ScGa2AlO6 in R3, R3 order with 54% unlike pairs | SevenNet-l3i5 (machine-learned potential) | elastic constant C$_{44}$ 77.13 GPa | maximum zone-centre vibrational frequency of the computational cell 680.0 cm^-1 | total energy with respect to the R3 configuration with 46% unlike-atom pairs -3.233 meV per atom
In$_{3}$NAs$_{2}$ in I$\bar{4}$m2, No. 119 | DFT (PBEsol) | elastic constant C$_{44}$ 34.48 GPa | Hill-averaged Poisson ratio 0.329 | Vickers hardness predicted by an empirical model 4.199 GPa | polycrystalline longitudinal sound velocity 4.248 km/s | v$_{t}$ (polycrystal) 2.145 km/s | Debye temperature from elastic wave velocities 250.8 K
CrLaKO$_{4}$ in I4mm, No. 107 | MACE-MPA-0 (machine-learned potential) | elastic constant C$_{44}$ 19.89 GPa
In$_2$GaAlS$_6$ in P$\bar{6}$m2 | MACE-MPA-0 (machine-learned potential) | elastic constant C$_{44}$ 36.53 GPa